DFT results

polar orthorhombic (Pca2_1) Hf₀.₅Zr₀.₅O₂, Al on 3.12% of cation sites, Sc on 3.12% of cation sites, compensating O vacancies on 1.56% of O sites (all stresses relaxed to zero, one SQS model Hf₁₅Zr₁₅AlScO₆₃, homogeneous (not domain-wall) switching with polar and spacer layers swapped) was studied in PBEsol (remark: the same calculation in r2SCAN+rVV10 missed its lab check; another path to the same state is lower; real films switch at far lower fields), where its intrinsic coercive field from the path's steepest slope (forward) equals 15.4 MV/cm and its intrinsic coercive field from the path's steepest slope (backward) equals 11.3 MV/cm.
Within LAK on r2SCAN geometries, an O atom (bonded to 2 In and 2 Zn; 2.94 Å from the defect) at interstitial H (charge -1; as a hydroxyl; nearest metals Zn at 2.3 Å, Zn at 2.3 Å, Zn at 2.6 Å, In at 2.6 Å and In at 2.6 Å) in amorphous In-Zn oxide (In:Zn = 1:5) (remark: such values missed their lab check; a learned potential made the glass; metals trap two of the electrons, and in HSE06 such forms are almost never as stable as charge +1) is found to have a quadrupole coupling C_Q of ¹⁷O of 3.10 MHz.